DFT results

Calculations on BaSr<sub>2</sub>FeSn<sub>2</sub>O<sub>9</sub> in P-3m1, No. 164 with HSE06 hybrid DFT yield a total magnetic moment per atom of 0.27 μB/atom.
With DFT-LDA, we obtain for a (100)-oriented surface of Pt<sub>2</sub>PdB in Cmcm, No. 63 (8.4-Å-thick slab) a work function of 5.30 eV.
With DFT-LDA, we obtain for a (11-20)-oriented surface of CdGaAsS in R3m, No. 160 (4.0-Å-thick slab) (remark: doubtful: it includes the strain energy of another functional's geometry) a surface energy σ of 0.59 J m-2.
Calculations on a Ru<sub>W</sub> center in WAs<sub>2</sub> in C2/m, No. 12 (1 of 12 replaced) with HSE06 hybrid DFT (remark: doubtful: it includes the strain energy of another functional's geometry) yield a substitution energy E<sub>sub</sub> of -0.38 eV.
Calculations on a Hf<sub>Lu</sub> center in YLu<sub>2</sub>TaO<sub>7</sub> in Cmcm, No. 63 (1 of 8 replaced) with r2SCAN meta-GGA yield a length of lattice vector a of 7.355 Å, a cell parameter along the b axis of 10.34 Å, a lattice parameter c of 7.314 Å, a mean distance between the dopant and its 7 nearest neighbours of 2.155 Å and a ΔV/V (per-atom volumes) of -0.941 %.
With rVV10, we obtain for a S<sub>i</sub><sup>0</sup> center in Zr<sub>3</sub>NbS<sub>8</sub> in R-3m, No. 166 (periodic cell with 24 atoms) a maximum displacement of a host atom from its unrelaxed position of 0.811 Å.
With HSE06 hybrid DFT, we obtain for a (100)-oriented surface of Cs<sub>2</sub>BaI<sub>4</sub> in C2/m, No. 12 (13.4-Å-thick slab) an E<sub>vac</sub> − E<sub>VBM</sub> of 6.22 eV.
With WC+SOC, we obtain for L12 TaRh<sub>3</sub> an electronic density of states near the Fermi level (within about 0.2 eV) of 0.539 states/eV per atom and a mean magnitude of the group velocity on the Fermi surface of 5.210 10⁵ m/s.
Calculations on a Hf<sub>Sc</sub> center in La<sub>3</sub>Sc<sub>2</sub>Ge<sub>3</sub> in P6<sub>3</sub>/mcm, No. 193 (1 of 8 replaced) with HSE06 hybrid DFT yield an electronic density of states near the Fermi level (within about 0.4 eV) of 0.812 states/eV per atom.
Calculations on a (010)-oriented surface of PdZn<sub>5</sub> in Amm2, No. 38 (8.4-Å-thick slab) with r2SCAN meta-GGA yield a surface energy σ of 1.01 J m-2.
With MEAM (force field), we obtain for MnFe<sub>3</sub> in P4/mmm, No. 123 a cell volume per atom of 11.8 Å³ per atom.
Calculations on a (010)-oriented surface of RhPd<sub>5</sub> in Cmmm, No. 65 (17.4-Å-thick slab) with HSE06 hybrid DFT yield a work function of 5.01 eV.